Computed values

WTaS2Se2 [Pm]
functional: r²SCAN+D3(BJ)
mean bond length at the Ta site for 6-fold coordination: 2.509 Å